{"compound": "reaction of HF with MoO2(OH)–OMoO2OH (model compound for MoO3) that cleaves the Mo–O linkage in aqueous solution", "system": "+1 explicit H₂O, etchant 1 mol/L, metal coordinates the incoming group first", "method": "r²SCAN-D4/SMD//B3LYP-D4", "remark": "this method missed its lab check; no saddle was found, so a constrained structure stands in for it; includes the metal's uptake of water; the metal may hold too few waters; forms with a further bridge, which can be much lower, were left out", "Gibbs energy of the second transition state relative to the separated reactants (Mo-O breaks, 25 °C) [kJ/mol]": 21.3}